With DFT (r2SCAN), we obtain for a Ga atom (bonded to 4 O at 1.82 to 1.96 Å) in Ga-Zn-O in the amorphous phase (Ga:Zn at. ratio 1:1) (melt-quench model no. 4, without defects) (remark: such values missed their lab check; a learned potential made the glass) a ⁷¹Ga quadrupolar coupling constant C_Q of -28.7 MHz and an EFG asymmetry parameter η of 0.41. Calculations on a Ga atom (with a share of the trapped electrons; neighbours O at 1.89, 1.91 and 1.92 Å; nearest metal Ga at 2.44 Å; 4.76 Å from the defect) at interstitial H (charge -1; as a hydroxyl; nearest metals Ga at 2.2 Å, In at 2.6 Å, Ga at 2.8 Å, Ga at 2.8 Å and Ga at 3.1 Å) in amorphous In-Ga oxide (In:Ga = 1:5) with HSE06 on r2SCAN geometries (remark: such values missed their lab check; a learned potential made the glass; metals trap two of the electrons, and in HSE06 such forms are almost never as stable as charge +1; includes a lasting rearrangement of the glass) yield a ⁷¹Ga quadrupolar coupling constant C_Q of -30.8 MHz and an EFG asymmetry parameter η of 0.16. With LAK on r2SCAN geometries, we obtain for a Ga atom (bonded to 5 O; 3.62 Å from the defect) at an O vacancy holding one H (charge +1; as H on metal; the missing O was bonded to 3 Ga; nearest metals Ga at 1.6 Å, Ga at 1.9 Å, Ga at 3.0 Å, Ga at 3.2 Å and Ga at 3.6 Å) in amorphous Ga-Zn oxide (Ga:Zn = 5:1) (remark: such values missed their lab check; a learned potential made the glass; includes a lasting rearrangement of the glass) a ⁷¹Ga quadrupolar coupling constant C_Q of -13.7 MHz. Calculations on a Ga atom (bonded to 5 O; 3.50 Å from the defect) at interstitial H (charge -1; as H on metal; nearest metals Ga at 1.8 Å, In at 2.1 Å, In at 2.4 Å, In at 3.3 Å and Ga at 3.5 Å) in In-Ga-O in the amorphous phase (In:Ga at. ratio 1:2) with HSE06 on r2SCAN geometries (remark: such values missed their lab check; a learned potential made the glass; usually not the lowest form at this charge; includes a lasting rearrangement of the glass) yield a ⁷¹Ga quadrupolar coupling constant C_Q of 15.3 MHz.